DFT results

formula & system & method & remark & result \\
\hline
gas-phase reaction GaMe2(NEtMe) → GaHMe2 + MeN=CHMe & - & CCSD(T)//PBE0-D3(BJ) & not checked against measurements & reaction enthalpy at 298 K 128.2 kJ/mol \\
gas-phase reaction RuCl3 + H2 → RuHCl2 + HCl & - & ωB97M-V//PBE0-D3(BJ) & not checked against measurements & reaction enthalpy at 298 K 2.6 kJ/mol; Gibbs energy of reaction at 298 K and 1 bar -4 kJ/mol; Gibbs energy of reaction at 500 K and 1 bar -9 kJ/mol; Gibbs energy of reaction at 700 K and 1 bar -13 kJ/mol \\
the gas-phase ligand exchange HfF4 + Si2H6 → HfHF3 + SiH3SiH2F & - & ωB97M-V//ωB97X-D3(BJ) & not checked against measurements & reaction enthalpy at 298 K 94.9 kJ/mol; Gibbs energy of reaction at 100 °C and 1 bar 84.9 kJ/mol; Gibbs energy of reaction at 200 °C and 1 bar 82.4 kJ/mol; Gibbs energy of reaction at 300 °C and 1 bar 80.0 kJ/mol; Gibbs energy of reaction at 400 °C and 1 bar 77.5 kJ/mol \\
PtCl2(CO)2 + CH4 → PtH(CH3)Cl2(CO)2 (gas phase, oxidative addition) & - & CCSD(T)//ωB97X-D3(BJ) & the same calculation in ωB97M-V missed its lab check on transition metals' reaction enthalpies & reaction enthalpy at 298 K 131.0 kJ/mol \\
the gas-phase reaction Ir(iPr-amd)(chd) + H2 → IrH(chd) + HiPr-amd & chd: 1,3-cyclohexadiene, iPr-amd: N,N'-diisopropylacetamidinato & r²SCAN-D4//PBE0-D3(BJ) & not checked against measurements & reaction enthalpy at 298 K 151.1 kJ/mol \\
the gas-phase silylation NbI5 + Si2H6 → Nb(SiH3)I4 + SiH3I & - & ωB97M-V//ωB97X-D3(BJ) & not checked against measurements & reaction enthalpy at 298 K -12.1 kJ/mol; Gibbs energy of reaction at 100 °C and 1 bar -16.4 kJ/mol; Gibbs energy of reaction at 200 °C and 1 bar -17.7 kJ/mol; Gibbs energy of reaction at 300 °C and 1 bar -18.9 kJ/mol; Gibbs energy of reaction at 400 °C and 1 bar -20.2 kJ/mol \\
gas-phase reaction cyclo[CHCHCHCHCHCHCHCH] → cyclo[CCHCHCCHCHCHCH] + H2 & - & r²SCAN+rVV10//PBE0-D3(BJ) & not checked against measurements & reaction enthalpy at 298 K 269.3 kJ/mol \\
gas-phase reaction PH2(vinyl) → PH3 + C2H2 & - & PBE0-D3(BJ) & not checked against measurements & reaction enthalpy at 298 K 172.1 kJ/mol; reaction entropy at 298 K and 1 bar 129 J/(mol K) \\
gas-phase reaction between WO2Cl2 and SiH3 yielding WO2Cl and SiH3Cl by abstraction & - & PW6B95-D3(BJ)//ωB97X-D3(BJ) & the same calculation in ωB97M-V missed its lab check on transition metals' reaction enthalpies; strong spin-orbit coupling is left out & reaction enthalpy at 298 K -9.1 kJ/mol \\
gas-phase reaction BH2OC(CH3)(CHC(CH3)(O)) → CH3C(O)CHCCH2 + BH2OH & - & r²SCAN-D4//PBE0-D3(BJ) & not checked against measurements & reaction enthalpy at 298 K 216.6 kJ/mol \\
the gas-phase protolysis Ir(EtCp)(cod) + CH3OH → Ir(CH3O)(cod) + EtCpH & EtCpH: 1-ethylcyclopentadiene, cod: 1,5-cyclooctadiene & ωB97M-V//ωB97X-D3(BJ) & this method missed its lab check on transition metals' reaction enthalpies & reaction enthalpy at 298 K 199.2 kJ/mol; Gibbs energy of reaction at 100 °C and 1 bar 185.3 kJ/mol; Gibbs energy of reaction at 200 °C and 1 bar 181.5 kJ/mol; Gibbs energy of reaction at 300 °C and 1 bar 177.8 kJ/mol; Gibbs energy of reaction at 400 °C and 1 bar 174.1 kJ/mol \\
bimolecular gas-phase exchange WCl6 + AlH3 → WHCl5 + AlH2Cl & - & CCSD(T)//ωB97X-D3(BJ) & not checked against measurements & reaction enthalpy at 298 K -87.4 kJ/mol \\
gas-phase reaction Al(OtBu)3 → Al(OH)(OtBu)2 + Me2C=CH2 & - & ωB97M(2)//PBE0-D3(BJ) & not checked against measurements & reaction enthalpy at 298 K 64.0 kJ/mol \\
gas-phase reaction CH3NHCN → CH3NCN + H & - & PBE0-D3(BJ) & not checked against measurements & reaction enthalpy at 298 K 361.8 kJ/mol; reaction entropy at 298 K and 1 bar 114 J/(mol K) \\
gas-phase reaction B(OMe)3 → BH(OMe)2 + HCHO & - & ωB97M-V//PBE0-D3(BJ) & not checked against measurements & reaction enthalpy at 298 K 209.6 kJ/mol; Gibbs energy of reaction at 298 K and 1 bar 160 kJ/mol; Gibbs energy of reaction at 500 K and 1 bar 125 kJ/mol; Gibbs energy of reaction at 700 K and 1 bar 90 kJ/mol \\
reaction of HfCl4 with SiH4 to form Hf(SiH3)Cl3 and HCl in the gas phase & - & PBE0-D3(BJ)//ωB97X-D3(BJ) & not checked against measurements & reaction enthalpy at 298 K 190.7 kJ/mol \\
gas-phase ligand exchange Cu(P(CH3)3)Cp + AlH3 → CuH(P(CH3)3) + AlH2Cp & - & PW6B95-D3(BJ)//ωB97X-D3(BJ) & not checked against measurements & reaction enthalpy at 298 K 28.3 kJ/mol \\
the gas-phase oxidative addition RhCl(PF3) + CH4 → RhH(CH3)Cl(PF3) & - & PW6B95-D3(BJ)//ωB97X-D3(BJ) & the same calculation in ωB97M-V missed its lab check on transition metals' reaction enthalpies & reaction enthalpy at 298 K -46.6 kJ/mol \\
gas-phase reaction Sc(OiPr)3 + NH3 → Sc(NH2)(OiPr)2 + iPrOH & - & r²SCAN-D4//PBE0-D3(BJ) & not checked against measurements & reaction enthalpy at 298 K 76.3 kJ/mol \\
gas-phase protolysis MoH2Cp2 + HCOOH → MoH(HCOO)Cp2 + H2 & - & r²SCAN-D4//ωB97X-D3(BJ) & the same calculation in ωB97M-V missed its lab check on transition metals' reaction enthalpies & reaction enthalpy at 298 K -26.1 kJ/mol \\
gas-phase reaction SiHF3 → SiF2 + HF & - & PBE0-D3(BJ) & not checked against measurements & reaction enthalpy at 298 K 286.0 kJ/mol; reaction entropy at 298 K and 1 bar 152 J/(mol K) \\
gas-phase reaction MoCl5 + Si(OCH3)(OSiH3)3 → Mo(CH3O)Cl4 + SiCl(OSiH3)3 & second reactant: a molecular model of a methoxy group; surface modeled: silica & PBE0-D3(BJ)//ωB97X-D3(BJ) & not checked against measurements & reaction enthalpy at 298 K -24.1 kJ/mol \\
gas-phase reaction AlH3 + H2S → AlH2(SH) + H2 & - & CCSD(T)//PBE0-D3(BJ) & not checked against measurements & reaction enthalpy at 298 K -105.2 kJ/mol \\
gas-phase reaction Al(C2H5)3 → Al(C2H5) + CH3CH2CH2CH3 & - & PBE0-D3(BJ) & not checked against measurements & reaction enthalpy at 298 K 122.7 kJ/mol; reaction entropy at 298 K and 1 bar 151 J/(mol K) \\
the gas-phase reaction TiHBr3 → TiBr2 + HBr & - & ωB97M(2)//PBE0-D3(BJ) & not checked against measurements & reaction enthalpy at 298 K 219.9 kJ/mol \\
gas-phase reaction MoOBr3 → MoOBr2 + Br & - & RPBE//PBE0-D3(BJ) & not checked against measurements & reaction enthalpy at 298 K 263.0 kJ/mol \\
gas-phase oxygen transfer Ir(MeCp) + N2O → IrO(MeCp) + N2 & - & r²SCAN-D4//ωB97X-D3(BJ) & the same calculation in ωB97M-V missed its lab check on transition metals' reaction enthalpies; strong spin-orbit coupling is left out & reaction enthalpy at 298 K -463.3 kJ/mol \\
the gas-phase reaction Zr(MeCp)(OiPr)3 → Zr(MeCp)(OH)(OiPr)2 + propene & - & ωB97M(2)//PBE0-D3(BJ) & not checked against measurements & reaction enthalpy at 298 K 75.6 kJ/mol \\
gas-phase reaction between IrH(CO)4 and OH yielding Ir(CO)4 and H2O by abstraction & - & PBE0-D3(BJ)//ωB97X-D3(BJ) & the same calculation in ωB97M-V missed its lab check on transition metals' reaction enthalpies; strong spin-orbit coupling is left out & reaction enthalpy at 298 K -186.8 kJ/mol \\
gas-phase reaction AlEt3 + NH3 → AlEt2(NH2) + C2H6 & - & PBE0-D3(BJ) & not checked against measurements & reaction enthalpy at 298 K -105.3 kJ/mol; reaction entropy at 298 K and 1 bar -5 J/(mol K) \\
gas-phase reaction Al(CH3CH(CH2)CH3)2Cl → Al(CH3CH(CH2)CH3)Cl + CH3CH(CH2)CH3 & - & PBE0-D3(BJ) & not checked against measurements & reaction enthalpy at 298 K 311.5 kJ/mol; reaction entropy at 298 K and 1 bar 199 J/(mol K) \\
gas-phase reaction ZnH2 + H2S → ZnH(SH) + H2 & - & ωB97M-V//PBE0-D3(BJ) & not checked against measurements & reaction enthalpy at 298 K -80.0 kJ/mol; Gibbs energy of reaction at 298 K and 1 bar -78 kJ/mol; Gibbs energy of reaction at 500 K and 1 bar -77 kJ/mol; Gibbs energy of reaction at 700 K and 1 bar -77 kJ/mol \\